Computed values

crystal; space group; theory; remark; result
BaTmNpO6; #163; DFT-HSE06; 4f levels left out; "computed direct gap Eg^dir 3.19 eV; computed band gap in the presence of spin-orbit coupling 2.84 eV; computed smallest direct gap including spin–orbit coupling (SOC) 2.86 eV"
BaTiN2; #129; DFT-HSE06; -; "computed direct gap Eg^dir 1.99 eV; computed band gap in the presence of spin-orbit coupling 1.74 eV"
RbOsNbO6; #8; DFT-r2SCAN; -; "computed direct gap Eg^dir 0.32 eV; computed band gap in the presence of spin-orbit coupling 0.13 eV"
Rb3NbPo4; I-43m; r2SCAN+rVV10; -; "computed direct gap Eg^dir 1.07 eV; computed band gap in the presence of spin-orbit coupling 0.62 eV"
MnGaRhO6; #102; DFT-HSE06; -; computed direct gap Eg^dir 1.09 eV
LiThNS; #129; DFT-HSE06; -; "computed direct gap Eg^dir 3.28 eV; computed band gap in the presence of spin-orbit coupling 3.06 eV; computed smallest direct gap including spin–orbit coupling (SOC) 3.17 eV"
TlPmGeBr6; #149; DFT-HSE06; 4f levels left out; "computed direct gap Eg^dir 4.19 eV; computed band gap in the presence of spin-orbit coupling 3.69 eV; computed smallest direct gap including spin–orbit coupling (SOC) 3.93 eV"
YbAlAsO; #26; DFT-HSE06; -; "computed direct gap Eg^dir 1.46 eV; computed band gap in the presence of spin-orbit coupling 0.94 eV; computed smallest direct gap including spin–orbit coupling (SOC) 1.00 eV"